Simulation summary

At the DFT-PBEsol level, Sr3N2 (strontium nitride) in C2/m (-1.5% axial strain in the [100] direction) shows an electron effective mass m* of 0.23 m_e. At the DFT-HSE06 level, Sc2GaF9 in P-3m1 (-1.2% axial strain in the [0001] direction) (remark: doubtful: two programs disagree under PBEsol) shows an electron effective mass m* of 4.08 m_e. According to EV93, GaAlBP3 in Imm2 (keeping the InAlBP3 lattice) (remark: doubtful) has an electron effective mass m* of 0.35 m_e. At the DFT-r2SCAN level, Sc2TaNbO8 in P2 shows an electron effective mass m* of 2.03 m_e. At the DFT-r2SCAN level, B3Sb2As in P3m1 shows an electron effective mass m* of 0.30 m_e. According to DFT-r2SCAN, NaRhS2 in P-3m1 has an electron effective mass m* of 0.40 m_e. At the vdW-DF-C09 level, BaCaHf2O6 in Amm2 shows an electron effective mass m* of 0.65 m_e. At the rVV10 level, C26H10N4Se4 in P-1 (keeping the C26H10N4S4 lattice) (remark: doubtful: the gap is so narrow that the bands may be inverted) shows an electron effective mass m* of 1.08 m_e.